Sc$_2$TiNi$_2$ (space group Immm) | r2SCAN | permittivity at 633 nm (ε1): -5.7 | permittivity at 633 nm (ε2): 17
TiCuSn (space group P6$_3$/mmc) | r2SCAN | permittivity at 633 nm (ε1): 5.7 | permittivity at 633 nm (ε2): 15
MgAgZn$_2$ (space group Pmmn) | r2SCAN | permittivity at 633 nm (ε1): -12 | permittivity at 633 nm (ε2): 34
Pd$_2$Zn (space group P2/m) | r2SCAN | permittivity at 633 nm (ε1): -9.7 | permittivity at 633 nm (ε2): 19
Ba$_2$ScHfSe$_6$ (space group Fm$\bar{3}$m) | r²SCAN+rVV10 | permittivity at 633 nm (ε1): 9.7 | permittivity at 633 nm (ε2): 3.2
ZrNiAl$_3$ (space group Pnma) | r2SCAN | permittivity at 633 nm (ε1): 4.3 | permittivity at 633 nm (ε2): 22
zirconium disilicide (space group P6$_2$22) | r2SCAN | permittivity at 633 nm (ε1): 7.3 | permittivity at 633 nm (ε2): 23
SrLaAuGe (space group F$\bar{4}$3m) | r2SCAN | permittivity at 633 nm (ε1): 5.8 | permittivity at 633 nm (ε2): 22
Zr2Ta3Si4 (space group P21/c) | r2SCAN | permittivity at 633 nm (ε1): 0.35 | permittivity at 633 nm (ε2): 19
YAuZn$_{11}$ (space group C2/m) | r2SCAN | permittivity at 633 nm (ε1): -8.2 | permittivity at 633 nm (ε2): 25
Pd$_2$Au$_3$ (space group Cmcm) | r2SCAN | permittivity at 633 nm (ε1): -6.8 | permittivity at 633 nm (ε2): 19
Sr$_2$CaPd$_4$In$_3$ (space group P$\bar{4}$m2) | r2SCAN | permittivity at 633 nm (ε1): -8.5 | permittivity at 633 nm (ε2): 9.9
Pt3In2Ge (space group Cmcm) | r2SCAN | permittivity at 633 nm (ε1): -4.9 | permittivity at 633 nm (ε2): 12
Zr$_{12}$IrIn$_3$ (space group P4/mmm) | r2SCAN | permittivity at 633 nm (ε1): -5.7 | permittivity at 633 nm (ε2): 23
BaMgIn (space group Pnma) | r2SCAN | permittivity at 633 nm (ε1): -3.5 | permittivity at 633 nm (ε2): 15
La$_2$Pd$_3$Ag$_6$ (space group P$\bar{6}$2m) | r2SCAN | permittivity at 633 nm (ε1): -4.2 | permittivity at 633 nm (ε2): 13
Fe$_6$RhIr (space group P4/mmm) | r2SCAN | permittivity at 633 nm (ε1): 0.47 | permittivity at 633 nm (ε2): 25
ScIr$_2$Al (space group Fm$\bar{3}$m) | r2SCAN | permittivity at 633 nm (ε1): -1.6 | permittivity at 633 nm (ε2): 31
SrPdZn$_2$ (space group R$\bar{3}$m) | r2SCAN | permittivity at 633 nm (ε1): -9.6 | permittivity at 633 nm (ε2): 7.0
Y5ON4 (space group Immm) | r2SCAN | permittivity at 633 nm (ε1): 1.7 | permittivity at 633 nm (ε2): 0.40
EuNi$_{12}$B$_6$ (space group R$\bar{3}$m) | r2SCAN | permittivity at 633 nm (ε1): -5.8 | permittivity at 633 nm (ε2): 17
Ca$_3$Ni$_3$Zn (space group Cmcm) | r2SCAN | permittivity at 633 nm (ε1): -3.6 | permittivity at 633 nm (ε2): 14
LaPt$_3$Au$_9$ (space group C2/m) | r2SCAN | permittivity at 633 nm (ε1): -2.2 | permittivity at 633 nm (ε2): 22
SrZrNbIr$_2$ (space group I$\bar{4}$m2) | r2SCAN | permittivity at 633 nm (ε1): 4.7 | permittivity at 633 nm (ε2): 13